Calculated properties

At the HSE06 hybrid DFT level, an Ir-for-Hf substitution in zircon-type hafnium orthosilicate (remark: this charge state isn't settled) shows a dNN(Ir–O) at q = +3 of 1.94 Å, a magnitude of the Ir displacement from its lattice site for defect charge +3 of 0.21 Å, a dNN(Ir–O) at q = +2 of 1.94 Å, a magnitude of the Ir displacement from its lattice site for defect charge +2 of 0.24 Å, a dNN(Ir–O) at q = +1 of 1.99 Å and a magnitude of the Ir displacement from its lattice site for defect charge +1 of 0.24 Å.